{"formula": "Gd2CoSi2 (gadolinium cobalt silicide)", "sg": "C2/m", "xc": "r2SCAN meta-GGA", "ε′(633 nm)": 6.1, "optical dielectric constant (imaginary part, 633 nm)": 16}